{"formula": "Ti2Pd3Al", "sg": "Cmmm", "xc": "r²SCAN", "nearest neighbours (Pd–Al) [Å]": 2.62, "nearest neighbours (Ti–Pd) [Å]": 2.63}
{"formula": "C6H4N4S", "sg": "Pbcn", "xc": "r²SCAN+rVV10", "field gradient Vzz (S) [×10²¹ V/m²]": 18.9, "field gradient's asymmetry (S)": 0.92, "quadrupole coupling size (S) [MHz]": 31.7, "highest NQR line (S) [MHz]": 18.0}
{"formula": "Ca2LaY", "sg": "P4mm", "xc": "r²SCAN", "shear modulus [GPa]": 14.3, "Young's modulus [GPa]": 35.7, "Poisson ratio": 0.25, "density [g/cm³]": 3.25, "hydrostatic bulk modulus [GPa]": 23.4, "universal anisotropy index": 1.5}
{"formula": "Ba8RhAu2Sn", "sg": "P2/m", "xc": "r²SCAN", "states at the Fermi level [per eV per atom]": 0.85}